Calculated properties

Within r2SCAN+rVV10, a Zr<sub>3</sub>AlN (010) (Cmcm)/Sr<sub>2</sub>Ta<sub>2</sub>O<sub>7</sub> (010) (Cmcm) stack (remark: this method failed a lab check: work of separation) is found to have a separation work of 1.77 J/m².

a ZrMo<sub>2</sub> (100) (Fd-3m)/ZnO (11-20) (P6<sub>3</sub>mc) stack was studied in r2SCAN+rVV10 (remark: this method failed a lab check: work of separation), where its separation work equals 3.11 J/m².